DFT results

formula  system  theory  remark  result
5-atom Rh cluster on the bare m-HfO2(-111) surface  lowest heaped or upright form  r²SCAN+rVV10  -  shortest Rh-Rh distance within the cluster 2.44 Å; shortest distance to a surface O atom 2.04 Å; net Bader charge on the cluster 0.11 e; net Hirshfeld spin moment on the cluster 4.8 μB; adhesion energy against the free cluster frozen in this shape (positive if bound) 6.79 eV
a 2-atom Rh cluster on Si(100)-(2×1), with one Cl on each dimer atom  lowest form found, including any reaction with the surface  r²SCAN+rVV10  an atom lies within the surface; it reacts with the surface, and a lower structure may well be missing  shortest Rh-Rh distance within the cluster 2.70 Å; shortest distance to a surface Si atom 2.29 Å; net Hirshfeld spin moment on the cluster 0.0 μB; adhesion energy against the free cluster frozen in this shape (positive if bound) 8.67 eV
adsorbed Rh 2-mer on O-modified W(110) (2×1 adlayer, θ = 1/2, threefold-coordinated sites)  lowest form found, including any reaction with the surface  r²SCAN+rVV10  it reacts with the surface, and a lower structure may well be missing  shortest Rh-Rh distance within the cluster 2.65 Å; shortest distance to a surface O atom 2.51 Å; net Bader charge on the cluster -0.66 e; net Hirshfeld spin moment on the cluster 0.0 μB; adhesion energy against the free cluster frozen in this shape (positive if bound) 8.32 eV